Compound, System, Method, Remark, Result
first transition state in the aqueous cleavage of the Si-O bond of Si(OH)3-OZr(OH)3 (a cluster model of a silicate of Zr) by HF, "3 further explicit waters, etchant at 1 mol/L, associative path; at this point: Si-F forms and H transfer", B3LYP-D4/C-PCM, -, Si-O distance (bond to the leaving group) 1.696 Å; magnitude of the imaginary frequency 183 cm-1; Si-F distance (forming bond) 2.259 Å; angle between the forming bond and the bond to the leaving group 78 degrees
"first transition state in the wet etching of SiO₂ by F⁻(aq), modeled as Si-O bond breaking in the Si(OH)₃-OSiH₃ cluster", "1 further explicit water, etchant at 1 mol/L, associative path; at this point: Si-F forms", B3LYP-D4/C-PCM, -, Si-O distance (bond to the leaving group) 1.669 Å; magnitude of the imaginary frequency 168 cm-1; Si-F distance (forming bond) 2.224 Å; angle between the forming bond and the bond to the leaving group 176 degrees
third transition state in the aqueous cleavage of the Si-O bond of SiF3-OB(OH)3⁻ (a cluster model of borosilicate glass) by HF2⁻, "3 further explicit waters, etchant at 1 mol/L, associative path; at this point: H transfer", B3LYP-D4/C-PCM, continuum solvation is poor at so high a charge, Si-O distance (bond to the leaving group) 1.875 Å; magnitude of the imaginary frequency 600 cm-1
third transition state in the aqueous cleavage of the Si-O bond of Si(NHSiH3)(OSiH3)(OH)-OSiH3 (a cluster model of silicon oxynitride) by HF, "3 further explicit waters, etchant at 1 mol/L, associative path; at this point: Si-O breaks", B3LYP-D4/C-PCM, -, Si-O distance (bond to the leaving group) 2.253 Å; magnitude of the imaginary frequency 79 cm-1
second intermediate in the aqueous cleavage of the Si-O bond of Si(OH)F2-OH by H3PO4, "3 further explicit waters, etchant at 1 mol/L, associative path; at this point: adduct", B3LYP-D4/C-PCM, -, Si-O distance (bond to the leaving group) 1.641 Å
first transition state in the aqueous cleavage of the Si-O bond of Si(OSiH3)2(CH3)-OSiH3 (a cluster model of a low-k organosilicate) by NH2OH (by its O), "3 further explicit waters, etchant at 1 mol/L, associative path; at this point: Si-O forms", B3LYP-D4/C-PCM, -, Si-O distance (bond to the leaving group) 1.691 Å; magnitude of the imaginary frequency 98 cm-1; Si-O distance (forming bond) 2.357 Å; angle between the forming bond and the bond to the leaving group 176 degrees
intermediate in the aqueous cleavage of the Si-O bond of SiF2-O in the ring SiF2O(SiH2O) (a cluster model of strained SiO2) by OH⁻, "3 further explicit waters, etchant at 1 mol/L, associative path; at this point: adduct", B3LYP-D4/C-PCM, -, Si-O distance (bond to the leaving group) 1.703 Å
first intermediate in the aqueous cleavage of the Si-O bond of Si(OH)F2-OSiH3 (a cluster model of SiO2) by acid hydrolysis with H3O⁺, "3 further explicit waters, etchant at 1 mol/L, associative path; at this point: adduct", B3LYP-D4/C-PCM, -, Si-O distance (bond to the leaving group) 1.633 Å
the first transition state in the aqueous cleavage of the Si-O bond of SiF3-OSiH3 (a cluster model of SiO2) by two HF, "3 further explicit waters, etchant at 1 mol/L, its parts already together, associative path; at this point: Si-F forms and H transfer", B3LYP-D4/C-PCM, -, Si-O distance (bond to the leaving group) 1.582 Å; magnitude of the imaginary frequency 38 cm-1; Si-F distance (forming bond) 2.667 Å; angle between the forming bond and the bond to the leaving group 77 degrees
the first intermediate in the aqueous cleavage of the Si-O bond of SiF2-O in the ring SiF2O(SiH2O)2 (a cluster model of strained SiO2) by HF2⁻, "3 further explicit waters, etchant at 1 mol/L, associative path; at this point: adduct", B3LYP-D4/C-PCM, -, Si-O distance (bond to the leaving group) 1.679 Å
the second intermediate in the aqueous cleavage of the Si-O bond of Si(OSiH3)3-OSiH3 (a cluster model of SiO2) by acid hydrolysis with H3O⁺, "3 further explicit waters, etchant at 1 mol/L, associative path; at this point: adduct", B3LYP-D4/C-PCM, -, Si-O distance (bond to the leaving group) 1.969 Å
fourth transition state in the aqueous cleavage of the Si-O bond of SiF3-OSiH3 (a cluster model of SiO2) by HF with H3PO4, "3 further explicit waters, etchant at 1 mol/L, its parts already together, associative path; at this point: Si-O breaks and H transfer", B3LYP-D4/C-PCM, -, Si-O distance (bond to the leaving group) 2.744 Å; magnitude of the imaginary frequency 57 cm-1
third intermediate in the aqueous cleavage of the Si-O bond of Si(OPO(OH)2)(OSiH3)2-OSiH3 (a cluster model of SiO2) by H3PO4, "3 further explicit waters, etchant at 1 mol/L, associative path; at this point: adduct", B3LYP-D4/C-PCM, -, Si-O distance (bond to the leaving group) 1.906 Å
third intermediate in the aqueous cleavage of the Si-O bond of SiF2-O in the ring SiF2O(SiH2O)3 (a cluster model of SiO2) by HF, "3 further explicit waters, etchant at 1 mol/L, associative path; at this point: adduct", B3LYP-D4/C-PCM, -, Si-O distance (bond to the leaving group) 1.698 Å
first transition state in the aqueous cleavage of the Si-O bond of Si(CH3)3-OSiH3 (a cluster model of a low-k organosilicate) by HO2⁻ (keeping its O-O bond), "3 further explicit waters, etchant at 1 mol/L, associative path; at this point: Si-O forms", B3LYP-D4/C-PCM, -, Si-O distance (bond to the leaving group) 1.764 Å; magnitude of the imaginary frequency 68 cm-1; Si-O distance (forming bond) 2.266 Å; angle between the forming bond and the bond to the leaving group 174 degrees
activated complex of the gas-phase reaction between Si(CH₃)₃(OCH₃) and Si(OH)(OSiH₃)₃ yielding Si(CH₃)₃(OSi(OSiH₃)₃) and CH₃OH, singlet path; second reactant: a molecular model of a lone silanol; surface modeled: silica, ωB97X-D3(BJ), -, Si-O distance (breaking bond) 1.87 Å; Si-O Mayer bond order (breaking bond) 0.68; H-O distance (breaking bond) 1.44 Å; H-O Mayer bond order (breaking bond) 0.19; Si-O distance (forming bond) 2.07 Å; Si-O Mayer bond order (forming bond) 0.49
second intermediate in Si–O bond cleavage of Si(OH)₃-OSiH₃ (SiO₂ cluster model) by HF in water, "6 further explicit waters, etchant at 1 mol/L, associative path; at this point: adduct", B3LYP-D4/C-PCM, -, Si-O distance (bond to the leaving group) 1.911 Å; Si-F distance (new bond) 1.696 Å; angle between the new bond and the bond to the leaving group 177 degrees
SiO₂ model cluster Si(OH)₃-OSiH₃ at the first transition state of its silicon–oxygen bond cleavage by NH₃ in aqueous medium, "3 further explicit waters, etchant at 1 mol/L, associative path; at this point: Si-N forms", B3LYP-D4/C-PCM, -, Si-O distance (bond to the leaving group) 1.683 Å; magnitude of the imaginary frequency 159 cm-1; Si-N distance (forming bond) 2.498 Å; angle between the forming bond and the bond to the leaving group 179 degrees
third transition state in the aqueous cleavage of the Si-O bond of SiF3-OSi(OH)3 (a cluster model of SiO2) by HF with HCl, "3 further explicit waters, etchant at 1 mol/L, its parts already together, associative path; at this point: H transfer", B3LYP-D4/C-PCM, -, Si-O distance (bond to the leaving group) 1.841 Å; magnitude of the imaginary frequency 469 cm-1
"intermediate of the aqueous Si(OH)₂F-OSiH₃ + HF₂⁻ reaction (Si–O cleavage, SiO₂ cluster model)", "3 further explicit waters, etchant at 1 mol/L, associative path; at this point: adduct", B3LYP-D4/C-PCM, -, Si-O distance (bond to the leaving group) 1.662 Å
"first intermediate (INT1) of the Si(OSiH₃)₂F-OSiH₃ + NH₂O⁻ reaction in water (Si–O bond cleavage, cluster model of SiO₂)", "3 further explicit waters, etchant at 1 mol/L, associative path; at this point: adduct", B3LYP-D4/C-PCM, -, Si-O distance (bond to the leaving group) 1.741 Å
the first transition state in the aqueous cleavage of the Si-O bond of SiF2-O in the ring SiF2O(SiH2O)4 (a cluster model of SiO2) by water (helped by H3PO4), "3 further explicit waters, etchant at 1 mol/L, associative path; at this point: Si-O forms and H transfer", B3LYP-D4/C-PCM, -, Si-O distance (bond to the leaving group) 1.648 Å; magnitude of the imaginary frequency 484 cm-1; Si-O distance (forming bond) 1.873 Å; angle between the forming bond and the bond to the leaving group 85 degrees
the second transition state in the aqueous cleavage of the Si-O bond of Si(OH)2F-OSi(OH)3 (a cluster model of SiO2) by HF with HCl, "3 further explicit waters, etchant at 1 mol/L, its parts already together, associative path; at this point: H transfer", B3LYP-D4/C-PCM, -, Si-O distance (bond to the leaving group) 1.823 Å; magnitude of the imaginary frequency 471 cm-1
the intermediate in the aqueous cleavage of the Si-O bond of Si(CH3)(OH)2-OSiH3 (a cluster model of a low-k organosilicate) by H2SO4, "3 further explicit waters, etchant at 1 mol/L, its parts already together, associative path; at this point: adduct", B3LYP-D4/C-PCM, -, Si-O distance (bond to the leaving group) 1.640 Å
third transition state in the aqueous cleavage of the Si-O bond of Si(OH)3-OAs(OH)2 (a cluster model of arsenic-doped oxide) by HF with H3O⁺, "3 further explicit waters, etchant at 1 mol/L, its parts already together, associative path; at this point: H transfer", B3LYP-D4/C-PCM, -, Si-O distance (bond to the leaving group) 1.809 Å; magnitude of the imaginary frequency 664 cm-1
first transition state in the aqueous cleavage of the Si-O bond of Si(C3H7)(OH)2-OSiH3 (a cluster model of a low-k film or a silane's monolayer) by water, "3 further explicit waters, in pure water, associative path; at this point: Si-O forms and 2 H transfers", B3LYP-D4/C-PCM, -, Si-O distance (bond to the leaving group) 1.774 Å; magnitude of the imaginary frequency 705 cm-1; Si-O distance (forming bond) 1.845 Å; angle between the forming bond and the bond to the leaving group 173 degrees
the first intermediate in the aqueous cleavage of the Si-O bond of Si(OH)3-OPO(OH)2 (a cluster model of phosphosilicate glass) by HF with H3O⁺, "3 further explicit waters, etchant at 1 mol/L, its parts already together, associative path; at this point: adduct", B3LYP-D4/C-PCM, -, Si-O distance (bond to the leaving group) 1.753 Å; Si-F distance (new bond) 1.688 Å; angle between the new bond and the bond to the leaving group 174 degrees
second transition state in the aqueous cleavage of the Si-O bond of Si(OSiH3)2(NH2)-OSiH3 (a cluster model of silicon oxynitride) by water, "3 further explicit waters, in pure water, associative path; at this point: Si-O breaks and H transfer", B3LYP-D4/C-PCM, -, Si-O distance (bond to the leaving group) 2.658 Å; magnitude of the imaginary frequency 117 cm-1
first transition state in the aqueous cleavage of the Si-O bond of Si(OH)3-OSi(OH)3 (a cluster model of SiO2) by HF with acetic acid, "3 further explicit waters, etchant at 1 mol/L, its parts already together, associative path; at this point: Si-F forms", B3LYP-D4/C-PCM, -, Si-O distance (bond to the leaving group) 1.634 Å; magnitude of the imaginary frequency 195 cm-1; Si-F distance (forming bond) 2.269 Å; angle between the forming bond and the bond to the leaving group 85 degrees
the first transition state in the aqueous cleavage of the Si-O bond of Si(OSiH3)2F-OSiH3 (a cluster model of SiO2) by H2PO4⁻, "3 further explicit waters, etchant at 1 mol/L, associative path; at this point: Si-O forms", B3LYP-D4/C-PCM, -, Si-O distance (bond to the leaving group) 1.620 Å; magnitude of the imaginary frequency 99 cm-1; Si-O distance (forming bond) 2.320 Å; angle between the forming bond and the bond to the leaving group 81 degrees
first transition state in the aqueous cleavage of the Si-O bond of SiH2(OSiH3)-OSiH3 (a cluster model of hydrogen silsesquioxane) by HF with H3O⁺, "3 further explicit waters, etchant at 1 mol/L, its parts already together, associative path; at this point: Si-F forms and 2 H transfers", B3LYP-D4/C-PCM, -, Si-O distance (bond to the leaving group) 1.738 Å; magnitude of the imaginary frequency 224 cm-1; Si-F distance (forming bond) 2.122 Å; angle between the forming bond and the bond to the leaving group 176 degrees
second transition state in the aqueous cleavage of the Si-O bond of SiF3-OSi(OH)3 (a cluster model of SiO2) by two HF, "3 further explicit waters, etchant at 1 mol/L, its parts already together, associative path; at this point: Si-F forms and H transfer", B3LYP-D4/C-PCM, -, Si-O distance (bond to the leaving group) 1.684 Å; magnitude of the imaginary frequency 71 cm-1; Si-F distance (forming bond) 2.222 Å; angle between the forming bond and the bond to the leaving group 82 degrees